| Formula | Case | Functional | Result |
|---|---|---|---|
| Mn_5 cluster on monolayer MoS2 | lowest in energy among the flat-lying isomers | r2SCAN+rVV10 | shortest Mn-Mn internuclear distance in the cluster 2.62 angstrom; nearest-neighbor distance to a surface S atom 2.34 angstrom; sum of the Bader charges of the cluster atoms 2.69 e; cluster-projected net spin moment, Hirshfeld scheme 4.6 Bohr magnetons; E_adh (vs. isolated cluster at its as-adsorbed geometry, positive if bound) 4.41 eV |
| Mn_2 cluster on the clean GaN(10-10) surface | lowest in energy among the flat-lying isomers | r2SCAN+rVV10 | shortest Mn-Mn internuclear distance in the cluster 2.72 angstrom; nearest-neighbor distance to a surface N atom 2.04 angstrom; sum of the Bader charges of the cluster atoms 1.01 e; cluster-projected net spin moment, Hirshfeld scheme 0.0 Bohr magnetons; E_adh (vs. isolated cluster at its as-adsorbed geometry, positive if bound) 4.61 eV |
| Mn_4 cluster on the clean AlN(10-10) surface | most stable 3D or vertical isomer | r2SCAN+rVV10 | shortest Mn-Mn internuclear distance in the cluster 2.55 angstrom; nearest-neighbor distance to a surface N atom 1.96 angstrom; sum of the Bader charges of the cluster atoms 0.57 e; cluster-projected net spin moment, Hirshfeld scheme 8.0 Bohr magnetons; E_adh (vs. isolated cluster at its as-adsorbed geometry, positive if bound) 5.51 eV |
| Mn_6 cluster on the clean TiN(100) surface | most stable 3D or vertical isomer | r2SCAN+rVV10 | shortest Mn-Mn internuclear distance in the cluster 2.56 angstrom; nearest-neighbor distance to a surface N atom 1.98 angstrom; sum of the Bader charges of the cluster atoms 0.82 e; cluster-projected net spin moment, Hirshfeld scheme 7.9 Bohr magnetons; E_adh (vs. isolated cluster at its as-adsorbed geometry, positive if bound) 8.95 eV |